First-principles data

formula & symmetry & functional & remark & E$_{form}$ [eV atom⁻¹] \\
\hline
AlGaIr$_{2}$Mn$_{2}$Ti$_{2}$ & P$\bar{4}$m2 & r²SCAN & doubtful & -0.7 \\
MnPt$_{4}$Ru$_{5}$ & P4/mmm & PBEsol & not the ground state; doubtful & 0.1 \\